Relaxed structures from a DFT study of Ta at the coincidence interface of Rh(111) with bcc Ta(110)

They can include metastable forms and reference structures, such as a clean host or a free molecule. Learned potentials proposed many of the starting structures, and made any amorphous part.

A periodic cell (Rh83Ta41), relaxed in r2SCAN with the first 22 atoms held:
124
Lattice="-4.0309 6.9817 0 -6.7181 -6.9817 0 -1.6862 0.5122 24.852" pbc="T T T"
Ta -6.962 -2.056 20.617
Ta -7.423 0.761 20.642
Ta -2.049 0.761 20.642
Ta -5.618 4.926 20.617
Ta -9.33 -3.496 20.652
Ta -9.821 -0.754 20.651
Ta -4.446 -0.754 20.651
Ta -10.343 2.073 20.652
Ta -4.969 2.073 20.652
Ta -7.986 3.486 20.652
Rh -5.959 -2.443 22.842
Rh -4.616 4.539 22.842
Rh -7.479 -4.71 22.873
Rh -8.701 -2.368 22.888
Rh -7.414 -0.171 22.936
Rh -8.74 2.199 22.877
Rh -3.366 2.199 22.877
Rh -6.136 2.272 22.873
Rh -7.358 4.614 22.888
Rh -6.07 6.811 22.936
Rh -10.134 -0.016 22.974
Rh -4.759 -0.016 22.974
Rh -7.067 -6.046 0.29
Rh -8.38 -3.718 0.291
Rh -5.704 -3.692 0.268
Rh -9.744 -1.388 0.297
Rh -7.089 -1.358 0.307
Rh -4.369 -1.386 0.298
Rh -1.711 -1.357 0.31
Rh -5.725 0.933 0.297
Rh -8.425 0.985 0.31
Rh -3.051 0.985 0.309
Rh -7.037 3.264 0.291
Rh -4.361 3.291 0.268
Rh -7.056 -4.474 2.476
Rh -8.408 -2.153 2.481
Rh -5.723 -2.152 2.481
Rh -3.032 -2.154 2.479
Rh -9.757 0.18 2.478
Rh -7.07 0.186 2.481
Rh -4.38 0.176 2.476
Rh -1.691 0.186 2.479
Rh -8.405 2.518 2.479
Rh -5.713 2.511 2.472
Rh -3.027 2.52 2.477
Rh -4.378 4.834 2.486
Rh -8.392 -0.584 4.645
Rh -3.045 -0.586 4.644
Rh -4.377 1.72 4.64
Rh -5.719 -5.249 4.67
Rh -7.068 -2.924 4.678
Rh -4.373 -2.922 4.679
Rh -5.722 -0.596 4.669
Rh -7.057 1.74 4.673
Rh -1.691 1.733 4.675
Rh -5.718 4.059 4.672
Rh -3.033 4.058 4.676
Rh -4.375 6.388 4.672
Rh -7.063 -6.02 6.868
Rh -8.416 -3.7 6.874
Rh -5.72 -3.705 6.872
Rh -9.755 -1.366 6.872
Rh -7.061 -1.375 6.856
Rh -4.369 -1.358 6.86
Rh -8.398 0.958 6.862
Rh -5.714 0.958 6.861
Rh -3.032 0.958 6.861
Rh -7.066 3.289 6.865
Rh -4.381 3.287 6.873
Rh -5.71 5.608 6.859
Rh -5.699 -2.173 9.036
Rh -7.048 0.141 9.034
Rh -1.64 0.144 9.038
Rh -4.372 0.201 9.046
Rh -7.086 -4.455 9.055
Rh -8.401 -2.123 9.06
Rh -3.025 -2.132 9.054
Rh -9.745 0.204 9.051
Rh -8.404 2.527 9.08
Rh -5.749 2.527 9.054
Rh -3.051 2.523 9.088
Ta -4.354 4.802 9.061
Rh -5.664 -0.661 11.216
Rh -4.292 -2.955 11.345
Rh -7.053 -2.885 11.334
Rh -8.387 -0.521 11.269
Rh -3.004 -0.513 11.261
Rh -7.101 1.685 11.31
Rh -1.712 1.68 11.319
Rh -9.835 1.767 11.341
Rh -5.725 4.091 11.334
Rh -4.311 6.315 11.263
Rh -9.645 -2.967 11.359
Rh -4.468 1.761 11.353
Ta -5.993 0.077 13.544
Ta -7.827 -4.155 13.559
Ta -5.465 -2.746 13.562
Ta -8.39 -1.434 13.571
Ta -3.01 -1.43 13.565
Ta -11.368 0.088 13.584
Ta -8.857 1.38 13.585
Ta -3.474 1.383 13.583
Ta -6.496 2.815 13.555
Ta -4.135 4.235 13.562
Ta -6.347 -4.873 15.949
Ta -9.333 -3.47 15.927
Ta -6.906 -2.087 15.929
Ta -9.865 -0.68 15.926
Ta -4.491 -0.681 15.916
Ta -7.428 0.713 15.93
Ta -2.058 0.715 15.941
Ta -5.005 2.11 15.94
Ta -7.989 3.512 15.927
Ta -5.565 4.899 15.933
Ta -7.823 -4.184 18.283
Ta -5.435 -2.783 18.261
Ta -8.384 -1.385 18.274
Ta -3.011 -1.386 18.275
Ta -11.325 0.008 18.291
Ta -5.95 0.009 18.285
Ta -8.905 1.412 18.283
Ta -3.532 1.415 18.279
Ta -6.479 2.797 18.281
Ta -4.091 4.2 18.261

A periodic cell (Rh83Ta41), relaxed in r2SCAN with the first 22 atoms held:
124
Lattice="-4.0309 6.9817 0 -6.7181 -6.9817 0 -1.6862 0.5122 24.852" pbc="T T T"
Ta -6.962 -2.056 20.617
Ta -7.423 0.761 20.642
Ta -2.049 0.761 20.642
Ta -5.618 4.926 20.617
Ta -9.33 -3.496 20.652
Ta -9.821 -0.754 20.651
Ta -4.446 -0.754 20.651
Ta -10.343 2.073 20.652
Ta -4.969 2.073 20.652
Ta -7.986 3.486 20.652
Rh -5.959 -2.443 22.842
Rh -4.616 4.539 22.842
Rh -7.479 -4.71 22.873
Rh -8.701 -2.368 22.888
Rh -7.414 -0.171 22.936
Rh -8.74 2.199 22.877
Rh -3.366 2.199 22.877
Rh -6.136 2.272 22.873
Rh -7.358 4.614 22.888
Rh -6.07 6.811 22.936
Rh -10.134 -0.016 22.974
Rh -4.759 -0.016 22.974
Rh -7.067 -6.046 0.292
Rh -8.38 -3.718 0.293
Rh -5.705 -3.692 0.269
Rh -9.742 -1.388 0.293
Rh -7.087 -1.357 0.308
Rh -4.369 -1.388 0.295
Rh -1.712 -1.36 0.316
Rh -5.723 0.935 0.292
Rh -8.425 0.984 0.311
Rh -3.051 0.985 0.312
Rh -7.038 3.262 0.291
Rh -4.361 3.29 0.269
Rh -7.056 -4.473 2.48
Rh -8.404 -2.149 2.479
Rh -5.724 -2.147 2.48
Rh -3.035 -2.148 2.481
Rh -9.753 0.18 2.478
Rh -7.07 0.184 2.483
Rh -4.383 0.18 2.481
Rh -1.697 0.188 2.479
Rh -8.405 2.516 2.477
Rh -5.714 2.505 2.476
Rh -3.03 2.516 2.477
Rh -4.381 4.833 2.477
Rh -4.363 -2.913 4.65
Rh -3.048 4.068 4.645
Rh -4.38 6.374 4.646
Rh -5.721 -5.246 4.667
Rh -7.066 -2.923 4.676
Rh -8.411 -0.596 4.676
Rh -5.721 -0.597 4.676
Rh -3.029 -0.588 4.673
Rh -7.067 1.735 4.673
Rh -4.375 1.738 4.671
Rh -1.688 1.739 4.669
Rh -5.723 4.056 4.672
Rh -7.068 -6.016 6.862
Rh -8.405 -3.702 6.878
Rh -5.727 -3.709 6.867
Rh -9.753 -1.368 6.861
Rh -7.062 -1.372 6.868
Rh -4.372 -1.365 6.864
Rh -8.412 0.955 6.869
Rh -5.721 0.965 6.87
Rh -3.03 0.961 6.86
Rh -7.075 3.288 6.862
Rh -4.377 3.287 6.863
Rh -5.715 5.606 6.863
Rh -5.71 -2.174 9.041
Rh -7.047 0.173 9.04
Rh -4.379 0.224 9.049
Rh -1.677 0.174 9.037
Rh -4.358 4.817 9.032
Ta -7.097 -4.446 9.079
Rh -8.392 -2.141 9.054
Rh -3.05 -2.146 9.054
Rh -9.773 0.23 9.058
Rh -8.418 2.51 9.077
Rh -5.748 2.534 9.058
Rh -3.052 2.5 9.078
Rh -5.692 -0.639 11.222
Rh -4.352 6.333 11.226
Rh -9.678 -2.939 11.322
Rh -4.319 -2.946 11.332
Rh -7.074 -2.843 11.347
Rh -8.411 -0.501 11.273
Rh -3.048 -0.514 11.256
Rh -7.122 1.691 11.323
Rh -1.764 1.682 11.329
Rh -5.735 4.109 11.319
Rh -9.86 1.769 11.379
Rh -4.483 1.776 11.375
Ta -4.105 4.229 13.55
Ta -7.792 -4.171 13.557
Ta -5.441 -2.752 13.569
Ta -8.367 -1.443 13.571
Ta -2.985 -1.44 13.558
Ta -11.335 0.073 13.56
Ta -5.967 0.072 13.557
Ta -8.825 1.377 13.605
Ta -3.458 1.377 13.598
Ta -6.458 2.815 13.551
Ta -6.328 -4.88 15.95
Ta -9.314 -3.476 15.924
Ta -6.891 -2.091 15.931
Ta -9.844 -0.687 15.922
Ta -4.469 -0.686 15.916
Ta -7.408 0.707 15.94
Ta -2.036 0.706 15.935
Ta -4.985 2.104 15.945
Ta -7.971 3.503 15.927
Ta -5.548 4.89 15.924
Ta -7.815 -4.188 18.283
Ta -5.427 -2.783 18.263
Ta -8.377 -1.39 18.275
Ta -3.002 -1.389 18.272
Ta -11.316 0.005 18.289
Ta -5.94 0.005 18.289
Ta -8.897 1.411 18.284
Ta -3.523 1.411 18.28
Ta -6.47 2.795 18.282
Ta -4.083 4.198 18.26

A periodic cell (Rh83Ta41), relaxed in r2SCAN with the first 22 atoms held:
124
Lattice="-4.0309 6.9817 0 -6.7181 -6.9817 0 -1.6862 0.5122 24.852" pbc="T T T"
Ta -6.962 -2.056 20.617
Ta -7.423 0.761 20.642
Ta -2.049 0.761 20.642
Ta -5.618 4.926 20.617
Ta -9.33 -3.496 20.652
Ta -9.821 -0.754 20.651
Ta -4.446 -0.754 20.651
Ta -10.343 2.073 20.652
Ta -4.969 2.073 20.652
Ta -7.986 3.486 20.652
Rh -5.959 -2.443 22.842
Rh -4.616 4.539 22.842
Rh -7.479 -4.71 22.873
Rh -8.701 -2.368 22.888
Rh -7.414 -0.171 22.936
Rh -8.74 2.199 22.877
Rh -3.366 2.199 22.877
Rh -6.136 2.272 22.873
Rh -7.358 4.614 22.888
Rh -6.07 6.811 22.936
Rh -10.134 -0.016 22.974
Rh -4.759 -0.016 22.974
Rh -7.061 -6.045 0.289
Rh -8.376 -3.717 0.293
Rh -5.699 -3.691 0.266
Rh -9.738 -1.388 0.296
Rh -7.083 -1.356 0.311
Rh -4.365 -1.389 0.294
Rh -1.708 -1.355 0.311
Rh -5.719 0.936 0.29
Rh -8.42 0.986 0.31
Rh -3.045 0.982 0.317
Rh -7.031 3.265 0.292
Rh -4.356 3.291 0.266
Rh -7.046 -4.47 2.472
Rh -3.026 -2.151 2.483
Rh -8.399 -2.147 2.487
Rh -5.715 -2.148 2.48
Rh -9.744 0.183 2.478
Rh -7.063 0.189 2.481
Rh -4.374 0.183 2.479
Rh -1.688 0.186 2.477
Rh -8.396 2.52 2.479
Rh -5.706 2.511 2.476
Rh -3.023 2.524 2.475
Rh -4.37 4.833 2.478
Rh -5.696 -0.58 4.645
Rh -1.68 1.725 4.642
Rh -4.38 6.399 4.642
Rh -5.712 -5.245 4.672
Rh -7.056 -2.92 4.674
Rh -4.37 -2.92 4.678
Rh -8.396 -0.59 4.673
Rh -3.023 -0.592 4.669
Rh -7.051 1.736 4.673
Rh -4.362 1.744 4.67
Rh -5.709 4.064 4.677
Rh -3.022 4.064 4.673
Rh -7.053 -6.015 6.856
Rh -8.405 -3.687 6.869
Rh -5.713 -3.706 6.872
Rh -9.73 -1.367 6.865
Rh -7.053 -1.373 6.867
Rh -4.362 -1.362 6.855
Rh -8.394 0.966 6.869
Rh -5.703 0.967 6.863
Rh -3.014 0.959 6.862
Rh -7.056 3.293 6.878
Rh -4.363 3.283 6.864
Rh -5.698 5.622 6.86
Rh -5.687 -2.16 9.034
Rh -7.022 0.178 9.037
Rh -4.377 0.182 9.046
Rh -1.639 0.181 9.032
Rh -4.343 4.809 9.039
Rh -7.084 -4.419 9.057
Ta -8.389 -2.119 9.073
Rh -3.014 -2.113 9.059
Rh -9.719 0.185 9.052
Rh -8.408 2.514 9.082
Rh -3.036 2.509 9.078
Rh -5.716 2.561 9.058
Rh -5.652 -0.648 11.227
Rh -4.298 6.338 11.223
Rh -9.668 -2.946 11.348
Rh -7.037 -2.863 11.347
Rh -4.287 -2.935 11.337
Rh -8.367 -0.471 11.294
Rh -2.995 -0.497 11.259
Rh -7.092 1.715 11.305
Rh -1.714 1.709 11.306
Rh -4.463 1.774 11.347
Rh -5.705 4.124 11.349
Rh -9.831 1.783 11.366
Ta -7.83 -4.188 13.566
Ta -5.462 -2.77 13.569
Ta -8.394 -1.476 13.572
Ta -3.025 -1.446 13.559
Ta -11.378 0.059 13.551
Ta -6.009 0.058 13.55
Ta -8.855 1.36 13.597
Ta -3.487 1.37 13.584
Ta -6.49 2.809 13.553
Ta -4.138 4.222 13.575
Ta -9.337 -3.483 15.93
Ta -6.908 -2.102 15.932
Ta -9.869 -0.697 15.922
Ta -4.495 -0.694 15.919
Ta -7.43 0.697 15.937
Ta -2.06 0.701 15.933
Ta -5.01 2.097 15.944
Ta -7.992 3.497 15.925
Ta -5.573 4.884 15.931
Ta -6.35 -4.889 15.951
Ta -7.826 -4.191 18.285
Ta -5.437 -2.788 18.262
Ta -8.387 -1.393 18.274
Ta -3.013 -1.392 18.272
Ta -11.327 0.001 18.289
Ta -5.951 0.002 18.289
Ta -8.908 1.404 18.283
Ta -3.534 1.408 18.281
Ta -6.483 2.789 18.282
Ta -4.094 4.195 18.262

A periodic cell (Rh83Ta41), relaxed in r2SCAN with the first 22 atoms held:
124
Lattice="-4.0309 6.9817 0 -6.7181 -6.9817 0 -1.6862 0.5122 24.852" pbc="T T T"
Ta -6.962 -2.056 20.617
Ta -7.423 0.761 20.642
Ta -2.049 0.761 20.642
Ta -5.618 4.926 20.617
Ta -9.33 -3.496 20.652
Ta -9.821 -0.754 20.651
Ta -4.446 -0.754 20.651
Ta -10.343 2.073 20.652
Ta -4.969 2.073 20.652
Ta -7.986 3.486 20.652
Rh -5.959 -2.443 22.842
Rh -4.616 4.539 22.842
Rh -7.479 -4.71 22.873
Rh -8.701 -2.368 22.888
Rh -7.414 -0.171 22.936
Rh -8.74 2.199 22.877
Rh -3.366 2.199 22.877
Rh -6.136 2.272 22.873
Rh -7.358 4.614 22.888
Rh -6.07 6.811 22.936
Rh -10.134 -0.016 22.974
Rh -4.759 -0.016 22.974
Rh -7.069 -6.047 0.291
Rh -8.382 -3.717 0.293
Rh -5.707 -3.694 0.265
Rh -9.745 -1.388 0.295
Rh -7.089 -1.356 0.308
Rh -4.372 -1.389 0.301
Rh -1.715 -1.356 0.306
Rh -5.726 0.935 0.292
Rh -8.426 0.984 0.312
Rh -3.052 0.985 0.312
Rh -7.039 3.265 0.293
Rh -4.362 3.289 0.268
Rh -7.06 -4.476 2.474
Rh -3.036 -2.152 2.476
Rh -8.412 -2.149 2.48
Rh -5.725 -2.147 2.479
Rh -9.758 0.178 2.481
Rh -7.073 0.185 2.483
Rh -4.385 0.181 2.478
Rh -1.696 0.186 2.479
Rh -8.408 2.514 2.478
Rh -5.715 2.505 2.472
Rh -3.032 2.518 2.482
Rh -4.378 4.835 2.478
Rh -7.055 -2.913 4.646
Rh -3.039 -0.608 4.645
Rh -5.738 4.065 4.647
Rh -5.728 -5.247 4.67
Rh -4.382 -2.925 4.673
Rh -8.411 -0.597 4.676
Rh -5.72 -0.59 4.675
Rh -7.063 1.736 4.672
Rh -4.379 1.735 4.665
Rh -1.693 1.735 4.67
Rh -3.037 4.059 4.674
Rh -4.385 6.385 4.676
Rh -7.073 -6.025 6.865
Rh -8.425 -3.697 6.87
Rh -5.731 -3.707 6.857
Rh -9.755 -1.368 6.872
Rh -7.058 -1.373 6.861
Rh -4.374 -1.37 6.868
Rh -8.411 0.961 6.87
Rh -5.723 0.965 6.86
Rh -3.041 0.965 6.861
Rh -7.074 3.296 6.864
Rh -4.379 3.274 6.865
Rh -5.724 5.606 6.859
Rh -5.723 -2.195 9.034
Rh -7.037 0.187 9.038
Rh -1.684 0.194 9.038
Rh -4.346 4.786 9.04
Rh -7.094 -4.447 9.051
Rh -8.407 -2.122 9.054
Rh -3.029 -2.123 9.053
Rh -9.768 0.199 9.052
Rh -4.393 0.211 9.055
Rh -8.428 2.503 9.081
Rh -5.757 2.523 9.053
Ta -3.05 2.497 9.092
Rh -5.704 -0.669 11.223
Rh -4.347 6.327 11.229
Rh -4.307 -2.953 11.316
Rh -9.683 -2.931 11.344
Rh -7.084 -2.891 11.331
Rh -8.411 -0.511 11.262
Rh -3.039 -0.507 11.264
Rh -7.121 1.688 11.319
Rh -1.729 1.674 11.332
Rh -5.723 4.108 11.332
Rh -4.506 1.749 11.376
Rh -9.857 1.758 11.37
Ta -5.448 -2.744 13.549
Ta -7.801 -4.155 13.569
Ta -8.361 -1.434 13.566
Ta -2.99 -1.433 13.561
Ta -11.338 0.075 13.566
Ta -5.966 0.081 13.551
Ta -8.833 1.382 13.593
Ta -3.445 1.391 13.595
Ta -6.468 2.825 13.554
Ta -4.114 4.234 13.575
Ta -6.329 -4.873 15.95
Ta -9.317 -3.469 15.934
Ta -6.891 -2.086 15.928
Ta -9.845 -0.681 15.922
Ta -4.472 -0.681 15.915
Ta -7.411 0.713 15.935
Ta -2.038 0.713 15.938
Ta -4.987 2.109 15.945
Ta -7.975 3.512 15.924
Ta -5.55 4.896 15.929
Ta -7.816 -4.185 18.285
Ta -5.427 -2.781 18.261
Ta -8.377 -1.387 18.274
Ta -3.003 -1.384 18.273
Ta -11.316 0.008 18.291
Ta -5.941 0.008 18.287
Ta -8.897 1.414 18.282
Ta -3.525 1.413 18.282
Ta -6.472 2.798 18.282
Ta -4.085 4.2 18.264

A periodic cell (Rh83Ta41), relaxed in r2SCAN with the first 22 atoms held:
124
Lattice="-4.0309 6.9817 0 -6.7181 -6.9817 0 -1.6862 0.5122 24.852" pbc="T T T"
Ta -6.962 -2.056 20.617
Ta -7.423 0.761 20.642
Ta -2.049 0.761 20.642
Ta -5.618 4.926 20.617
Ta -9.33 -3.496 20.652
Ta -9.821 -0.754 20.651
Ta -4.446 -0.754 20.651
Ta -10.343 2.073 20.652
Ta -4.969 2.073 20.652
Ta -7.986 3.486 20.652
Rh -5.959 -2.443 22.842
Rh -4.616 4.539 22.842
Rh -7.479 -4.71 22.873
Rh -8.701 -2.368 22.888
Rh -7.414 -0.171 22.936
Rh -8.74 2.199 22.877
Rh -3.366 2.199 22.877
Rh -6.136 2.272 22.873
Rh -7.358 4.614 22.888
Rh -6.07 6.811 22.936
Rh -10.134 -0.016 22.974
Rh -4.759 -0.016 22.974
Rh -7.068 -6.043 0.293
Rh -8.383 -3.718 0.297
Rh -5.704 -3.69 0.264
Rh -9.745 -1.386 0.296
Rh -7.087 -1.355 0.31
Rh -4.368 -1.387 0.296
Rh -1.712 -1.355 0.31
Rh -5.724 0.937 0.293
Rh -8.424 0.986 0.312
Rh -3.052 0.985 0.31
Rh -7.036 3.267 0.291
Rh -4.361 3.292 0.266
Rh -7.056 -4.472 2.471
Rh -8.408 -2.145 2.479
Rh -5.719 -2.144 2.478
Rh -3.032 -2.148 2.483
Rh -9.754 0.179 2.477
Rh -7.068 0.187 2.486
Rh -4.381 0.179 2.479
Rh -1.695 0.184 2.482
Rh -8.4 2.522 2.477
Rh -5.714 2.512 2.473
Rh -3.03 2.522 2.477
Rh -4.379 4.837 2.483
Rh -5.731 -5.237 4.642
Rh -7.065 -2.936 4.645
Rh -4.361 1.749 4.641
Rh -4.38 -2.921 4.681
Rh -8.404 -0.59 4.669
Rh -5.72 -0.591 4.671
Rh -3.035 -0.59 4.675
Rh -7.06 1.74 4.669
Rh -1.688 1.736 4.668
Rh -5.72 4.059 4.678
Rh -3.027 4.066 4.678
Rh -4.373 6.392 4.675
Rh -7.06 -6.005 6.857
Rh -8.411 -3.696 6.869
Rh -5.726 -3.701 6.862
Rh -9.742 -1.361 6.86
Rh -7.06 -1.362 6.865
Rh -4.373 -1.368 6.868
Rh -8.397 0.961 6.865
Rh -5.724 0.965 6.865
Rh -3.034 0.964 6.857
Rh -7.073 3.29 6.877
Rh -4.373 3.28 6.867
Rh -5.711 5.614 6.87
Rh -5.709 -2.143 9.03
Rh -9.765 0.198 9.045
Rh -1.663 0.174 9.036
Rh -4.338 4.833 9.038
Rh -7.083 -4.444 9.053
Rh -8.4 -2.113 9.051
Rh -3.027 -2.123 9.056
Ta -7.036 0.176 9.056
Rh -4.378 0.207 9.056
Rh -8.41 2.481 9.086
Rh -5.747 2.532 9.058
Rh -3.061 2.49 9.082
Rh -4.332 6.329 11.229
Rh -9.669 -2.945 11.333
Rh -7.061 -2.863 11.328
Rh -4.287 -2.942 11.335
Rh -5.643 -0.661 11.259
Rh -8.404 -0.509 11.284
Rh -3.006 -0.515 11.261
Rh -7.094 1.703 11.329
Rh -1.727 1.693 11.306
Rh -5.716 4.106 11.333
Rh -9.835 1.772 11.355
Rh -4.471 1.766 11.361
Ta -7.823 -4.17 13.55
Ta -5.471 -2.749 13.557
Ta -8.385 -1.451 13.581
Ta -3.017 -1.434 13.565
Ta -11.366 0.07 13.555
Ta -6.012 0.093 13.57
Ta -8.859 1.377 13.597
Ta -3.477 1.376 13.587
Ta -6.495 2.837 13.57
Ta -4.124 4.226 13.558
Ta -6.349 -4.88 15.95
Ta -9.33 -3.477 15.925
Ta -6.906 -2.092 15.931
Ta -9.866 -0.689 15.923
Ta -4.491 -0.682 15.919
Ta -7.433 0.709 15.945
Ta -2.054 0.709 15.933
Ta -5.005 2.107 15.948
Ta -7.993 3.51 15.928
Ta -5.564 4.89 15.929
Ta -7.824 -4.188 18.283
Ta -5.436 -2.784 18.262
Ta -8.385 -1.389 18.276
Ta -3.011 -1.386 18.273
Ta -11.325 0.004 18.289
Ta -5.949 0.007 18.29
Ta -8.907 1.41 18.285
Ta -3.531 1.412 18.281
Ta -6.481 2.794 18.283
Ta -4.092 4.196 18.262

A periodic cell (Rh83Ta41), relaxed in r2SCAN with the first 22 atoms held:
124
Lattice="-4.0309 6.9817 0 -6.7181 -6.9817 0 -1.6862 0.5122 24.852" pbc="T T T"
Ta -6.962 -2.056 20.617
Ta -7.423 0.761 20.642
Ta -2.049 0.761 20.642
Ta -5.618 4.926 20.617
Ta -9.33 -3.496 20.652
Ta -9.821 -0.754 20.651
Ta -4.446 -0.754 20.651
Ta -10.343 2.073 20.652
Ta -4.969 2.073 20.652
Ta -7.986 3.486 20.652
Rh -5.959 -2.443 22.842
Rh -4.616 4.539 22.842
Rh -7.479 -4.71 22.873
Rh -8.701 -2.368 22.888
Rh -7.414 -0.171 22.936
Rh -8.74 2.199 22.877
Rh -3.366 2.199 22.877
Rh -6.136 2.272 22.873
Rh -7.358 4.614 22.888
Rh -6.07 6.811 22.936
Rh -10.134 -0.016 22.974
Rh -4.759 -0.016 22.974
Rh -7.071 -6.047 0.289
Rh -8.384 -3.717 0.292
Rh -5.709 -3.694 0.272
Rh -9.745 -1.389 0.297
Rh -7.091 -1.356 0.309
Rh -4.371 -1.389 0.296
Rh -1.714 -1.357 0.309
Rh -5.725 0.935 0.291
Rh -8.429 0.985 0.314
Rh -3.053 0.984 0.313
Rh -7.038 3.263 0.289
Rh -4.363 3.29 0.267
Rh -7.062 -4.472 2.473
Rh -8.413 -2.149 2.483
Rh -5.728 -2.144 2.478
Rh -3.036 -2.148 2.479
Rh -9.761 0.176 2.48
Rh -7.074 0.182 2.479
Rh -4.385 0.18 2.484
Rh -1.7 0.183 2.48
Rh -8.41 2.518 2.473
Rh -5.714 2.51 2.471
Rh -3.036 2.52 2.478
Rh -4.383 4.834 2.482
Rh -4.386 -2.937 4.649
Rh -7.082 1.744 4.64
Rh -1.682 1.746 4.645
Rh -5.729 -5.247 4.666
Rh -7.068 -2.917 4.676
Rh -8.411 -0.59 4.675
Rh -5.726 -0.591 4.668
Rh -3.04 -0.593 4.67
Rh -4.383 1.738 4.666
Rh -5.732 4.058 4.679
Rh -3.04 4.057 4.681
Rh -4.387 6.388 4.673
Rh -7.076 -6.015 6.854
Rh -8.421 -3.693 6.871
Rh -5.728 -3.708 6.866
Rh -9.754 -1.362 6.871
Rh -7.063 -1.369 6.858
Rh -4.384 -1.359 6.863
Rh -8.41 0.972 6.858
Rh -5.724 0.96 6.861
Rh -3.045 0.958 6.865
Rh -7.084 3.289 6.865
Rh -4.391 3.277 6.873
Rh -5.725 5.608 6.868
Rh -5.715 -2.169 9.029
Rh -7.054 0.165 9.037
Rh -1.671 0.181 9.034
Rh -4.367 4.814 9.037
Rh -7.115 -4.467 9.055
Rh -8.397 -2.099 9.054
Rh -3.049 -2.09 9.053
Rh -9.77 0.209 9.052
Ta -4.395 0.209 9.068
Rh -8.427 2.514 9.078
Rh -5.744 2.512 9.058
Rh -3.065 2.503 9.09
Rh -5.717 -0.651 11.245
Rh -4.356 6.333 11.224
Rh -9.687 -2.927 11.317
Rh -7.082 -2.871 11.323
Rh -4.31 -2.932 11.317
Rh -8.421 -0.497 11.271
Rh -3.034 -0.505 11.284
Rh -7.113 1.698 11.316
Rh -1.755 1.695 11.325
Rh -5.734 4.118 11.333
Rh -9.863 1.772 11.357
Rh -4.485 1.797 11.394
Ta -7.801 -4.17 13.548
Ta -5.445 -2.753 13.555
Ta -2.984 -1.452 13.58
Ta -8.359 -1.439 13.562
Ta -11.335 0.068 13.56
Ta -5.958 0.077 13.579
Ta -8.836 1.38 13.585
Ta -3.45 1.366 13.607
Ta -6.463 2.807 13.557
Ta -4.103 4.227 13.553
Ta -6.33 -4.879 15.946
Ta -9.316 -3.477 15.923
Ta -6.892 -2.093 15.925
Ta -9.844 -0.688 15.919
Ta -4.469 -0.69 15.926
Ta -7.415 0.707 15.936
Ta -2.033 0.708 15.939
Ta -7.974 3.506 15.928
Ta -5.544 4.888 15.931
Ta -4.989 2.102 15.952
Ta -7.816 -4.187 18.281
Ta -5.429 -2.785 18.262
Ta -8.378 -1.39 18.272
Ta -3.002 -1.389 18.276
Ta -11.314 0.005 18.29
Ta -5.942 0.005 18.29
Ta -8.899 1.41 18.282
Ta -3.523 1.411 18.283
Ta -6.473 2.794 18.284
Ta -4.083 4.197 18.263
